First-principles data

According to r2SCAN meta-GGA, Cs2LiYSb2 (P-4m2) has a ρ of 4.29 g/cm^3, a formation energy with respect to competing phases of -23 meV per atom and a cohesion energy of 2.94 eV atom⁻¹.

According to r2SCAN+D4, Bi1 Cd1 Cl1 O2 (#11) has a ρ of 6.91 g/cm^3 and a formation energy with respect to competing phases of -17 meV per atom.

According to r2SCAN+rVV10, Cs2Co2O5 (R-3m) has a ρ of 4.67 g/cm^3 and a cohesion energy of 4.21 eV atom⁻¹.

At the r2SCAN meta-GGA level, Tl3Cu4Te4 (I4/mmm) (no spin) shows a ρ of 8.01 g/cm^3, a cohesion energy of 2.98 eV atom⁻¹ and a density of states at the Fermi energy of 0.463 per eV per atom.

According to r2SCAN meta-GGA, Eu1 Os4 P2 Si2 (#139) has a ρ of 12.86 g/cm^3, a formation energy with respect to competing phases of 89 meV per atom, a cohesion energy of 6.16 eV atom⁻¹ and a density of states at the Fermi energy of 0.56 per eV per atom.

At the r2SCAN meta-GGA level, Mo1 U2 (#191) shows a ρ of 17.54 g/cm^3, a formation energy with respect to competing phases of 45 meV per atom, a cohesion energy of 5.48 eV atom⁻¹ and a density of states at the Fermi energy of 1.38 per eV per atom.

According to r2SCAN+rVV10, Mg1 N1 Nb2 (#194) has a ρ of 6.04 g/cm^3, a formation energy with respect to competing phases of 237 meV per atom, a cohesion energy of 5.63 eV atom⁻¹ and a density of states at the Fermi energy of 0.52 per eV per atom.

According to GGA-PBE, Ge1 Li8 Mg1 (#25) has a ρ of 1.37 g/cm^3, a formation energy with respect to competing phases of 34 meV per atom, a cohesion energy of 1.95 eV atom⁻¹ and a density of states at the Fermi energy of 0.30 per eV per atom.

At the r2SCAN meta-GGA level, Ag1 B2 Cu1 S4 (#82) shows a ρ of 4.40 g/cm^3, a formation energy with respect to competing phases of 57 meV per atom and a cohesion energy of 4.22 eV atom⁻¹.

According to r2SCAN meta-GGA, RbPbF3 (rubidium lead trifluoride) (#62) has a ρ of 5.58 g/cm^3, a formation energy with respect to competing phases of 24 meV per atom and a cohesion energy of 3.92 eV atom⁻¹.

At the GGA-PBE level, Mg1 Mn1 O6 Y2 (#14) shows a ρ of 5.27 g/cm^3, a formation energy with respect to competing phases of -11 meV per atom and a cohesion energy of 6.13 eV atom⁻¹.

According to r2SCAN meta-GGA, Ba3 C3 Fe1 N3 (#176) has a ρ of 4.41 g/cm^3, a formation energy with respect to competing phases of -60 meV per atom, a cohesion energy of 5.45 eV atom⁻¹ and a density of states at the Fermi energy of 0.22 per eV per atom.

According to GGA-PBE, Cs1 S3 Ta1 (#36) has a ρ of 4.54 g/cm^3, a formation energy with respect to competing phases of -31 meV per atom and a cohesion energy of 4.78 eV atom⁻¹.

According to r2SCAN+rVV10, Cu2 Ge1 Mn1 S4 (#31) has a ρ of 4.23 g/cm^3, a formation energy with respect to competing phases of 2 meV per atom and a cohesion energy of 4.10 eV atom⁻¹. As measured, it has a density of 4.0999 g/cm³ (orthorhombic, X-ray density).

According to GGA-PBE, MoNi9 (P-1) has a ρ of 9.19 g/cm^3, a formation energy with respect to competing phases of 33 meV per atom, a cohesion energy of 4.92 eV atom⁻¹ and a density of states at the Fermi energy of 1.24 per eV per atom.

At the r2SCAN+rVV10 level, F2 O1 Ru1 (#12) shows a ρ of 5.51 g/cm^3, a formation energy with respect to competing phases of 54 meV per atom, a cohesion energy of 4.46 eV atom⁻¹ and a density of states at the Fermi energy of 0.18 per eV per atom.